Calculated properties

r2SCAN with HSE06 band edges predicts that the Si_B defect in yttrium borohydride (Y(BH4)3) (#226) has an emission linewidth at room temperature for hole capture by the 0 charge state of 1.05 eV. r2SCAN with HSE06 band edges gives Li on Zn's site in Mg2ZnO3 (P-3m1) (in the growth that favours it most) (remark: further charges may be stable) a formation energy at the VBM for charge state +1 of 1.75 eV, a formation energy at the VBM for charge state 0 of 0.99 eV and a formation energy at the VBM for charge state -1 of 1.82 eV. DFT-r2SCAN gives the (10-10) facet of Ca9Sn3O2 (#164) (half a plane of Ca termination above CaSnO, 2 Ca and CaSn) an outward shift δz of outer Ca atoms with respect to mid-slab of 0.10 Å. r2SCAN+U predicts that the (100) facet of brownmillerite-type Ca2FeGaO5 (2 O termination above O) has a magnetization integrated within the sphere around each topmost Fe atom of 3.66 μB. r2SCAN with HSE06 band edges gives the V_Mg defect in CaMgB14 (#74) a (1-/2-) level relative to the valence band maximum of 1.33 eV and a (1-/2-) level's depth below the conduction band minimum of 0.44 eV. DFT-r2SCAN predicts that the (111) facet of MgAg2In (#225) (half a plane of Ag termination above Mg and, on the other side, half a plane of Ag termination above In) has a surface energy averaged over both terminations of 0.97 J m-2 and a mean direction-averaged surface stress (tensile positive) of 1.1 N/m. r2SCAN with HSE06 band edges gives Cl on O's site in BaMg(CO3)2 (R-3c) (in the growth that favours it most) (remark: further charges may be stable) a formation energy ΔE_f with the Fermi level at the center of the bandgap of 3.20 eV. DFT-r2SCAN predicts that the (101) facet of Lu2TiO5 (#62) (O termination above Ti, Lu, O, 2 O, O, O, Ti, Lu, LuO and O) has a γ_surf of 1.09 J m-2.